Formula & Symmetry & Case & Theory & Remark & Result \\
\hline
glassy Y2Si2O7 & - & one N2 molecule, at one cell's bottleneck, in a ring of 2 Y, 3 Si and 5 O atoms, centred 1.71 Å from the nearest atom of the undisturbed glass, closest contact N to O 2.18 Å & r²SCAN on r²SCAN+rVV10 geometries & not checked against measurements; a learned potential made the glass & gas permeation barrier, taken as the maximum insertion energy along the easiest path through the glass with respect to the free gas 2.80 eV; bottleneck energy of the easiest diffusion path through the glass, relative to the most stable site 2.24 eV \\
hydroxylated monoclinic HfO2(-111) slab carrying 2.3 bridging and 2.3 terminal OH groups per square nanometer & - & band of the O-H stretch of hydrogen-bonded OH bonded to two Hf (one mode per cell) at the reacting site before the step O-H* + Ru(EtCp)(dmpd) → O-Ru(EtCp)* + Hdmpd (dmpd = 2,4-dimethylpentadienyl), cell covering 1.3 square nanometres & r²SCAN+rVV10 & not checked against measurements & IR intensity per cell with the field normal to the surface 38 km/mol \\
non-crystalline Ga2O3 & - & Ga atom (bonded to 5 O; to 6 O without the defect; 3.90 Å from the defect) at an O vacancy (charge +2; the missing O was bonded to 3 Ga; nearest metals Ga at 1.9 Å, Ga at 2.1 Å, Ga at 2.4 Å, Ga at 3.5 Å and Ga at 3.5 Å) & LAK on r²SCAN geometries & such values missed their lab check; a learned potential made the glass & ⁷¹Ga quadrupole coupling C_Q (eQV_zz/h) 14.5 MHz \\
GaP & F-43m & recoiling Ga atom, bonded to 4 P, 144-atom cell at 0 K, kicked about 3° off [110], 38° from pointing at a bonded neighbour, on a line that passes 0.2 Å from the Ga atom 3.9 Å ahead, one trajectory after a recoil of 14.3 eV & DFT-r2SCAN & not checked against measurements & trajectory's peak potential energy above that of the defect-free crystal 10.60 eV \\
tetragonal TiTaN2 & I41/amd & In interstitial defect, ordered alloy & optB86b-vdW on r²SCAN geometries & not checked against measurements; it pushes an atom of Ti off its site & E_sol(In) vs. bulk In 12.63 eV \\
InGaZnO4 (R3m) with [Ta_Zn] = 7.7×10²⁰ cm⁻³ (6.25% of all Zn sites) & - & layered Ga/Zn ordering, periodically repeated neutral impurities of C_s symmetry, r2SCAN lattice of the pure host crystal, spin-orbit coupling not included & LAK on r²SCAN geometries & not checked against measurements & Fermi energy E_F above the conduction-band minimum (CBM) 1.668 eV \\
free-standing (100) slab of antipolar orthorhombic (Pbca) ZrO2 with 6 cation layers & - & Miller indices referred to a 10.1 × 5.3 × 5.1 Å cell, under -3% biaxial strain, clean surfaces & r²SCAN+rVV10 & not checked against measurements; it may have no barrier to the lower form; only metastable; the k-mesh can miss a band edge & ionisation energy on the higher-vacuum-level side 7.66 eV; ionization energy of the surface with the lower vacuum level 7.63 eV; electron affinity (EA) at the higher-vacuum-level face 3.78 eV; electron affinity (EA) on the lower-vacuum-level side 3.75 eV \\
hydroxylated α-cristobalite SiO2(101) (single silanols, 4.9 OH/nm²) & - & band of the O-H stretch of weakly hydrogen-bonded OH bonded to Si (the highest in wavenumber of 3 such; 2 modes per cell) at the reacting site after the step Hf-O-H* + ZrCl4 → Hf-O-ZrCl3* + HCl (earlier: HfCl4 binds at O-H and loses Cl as HCl, then H2O replaces the grafted group's Cl with OH, releasing HCl (three times)), cell covering 1.6 square nanometres & r²SCAN+rVV10 & the product may have lower forms & mean bond length ⟨r⟩ of the stretching bonds 0.965 Å; longitudinal Cartesian force constant between the bonded atoms 48.7 eV/Å²; d(H···O) 2.59 Å \\
amorphous 1:4:1 indium-gallium-zinc oxide & - & Ga atom (with a share of the trapped electrons; neighbours O at 1.86, 1.87 and 2.00 Å; nearest metal Ga at 2.47 Å; 1.52 Å from the defect) at an O vacancy (charge 0; the missing O was bonded to 3 Ga; nearest metals Ga at 1.5 Å, Ga at 1.7 Å, Ga at 2.5 Å, Ga at 3.3 Å and Ga at 3.5 Å) & LAK ΔSCF on r²SCAN geometries & not checked against measurements; a learned potential made the glass & Ga 2p core-level binding energy shift relative to the Ga average in the defect-free film -0.43 eV \\
clean Co(0001) & - & surface Co atom (bonded to H and 9 Co; level with the adsorbate-free surface's top heavy atom; one of 4 alike) beside reacted H2Se (split into Se (on Co) and 2 × H (on Co)), adsorbate coverage of 1.19 per nm² & RPBE ΔSCF on r²SCAN+rVV10 geometries & its lab check passed, but had no case like this; other products may be lower; about the mean of a spin-split line & XPS chemical shift of Co 2p3/2 from the substrate component -0.12 eV \\
ordered Hf0.5Zr0.5O2 & Pc & Y replacing Hf complexed with La replacing Zr, polar orthorhombic phase, Hf and Zr in alternate (001) planes, charge -1, spin 1/2, about C1 symmetry, nucleus: La with 8 O at 2.27 to 2.84 Å, part of the defect, 2.33 Å from the atom with the most spin & PBEsol on HSE06 geometries & this charge is never the stable one & net unpaired spin inside the atomic Voronoi polyhedron 0.035 electrons \\
hexagonal gallium nitride & - & Sn replacing Ga complexed with Mn replacing Ga, charge 0, spin 5/2, about C1 symmetry, nucleus: Ga with 4 N at 1.91 to 1.96 Å, 3.19 Å from the atom with the most spin & DD-PBE0 on HSE06 geometries & the isotropic part lacks core polarization & isotropic hf interaction constant a of ⁶⁹Ga 9.30 MHz; dipolar hyperfine coupling T(⁶⁹Ga) (A∥ = A_iso + 2T) 0.63 MHz \\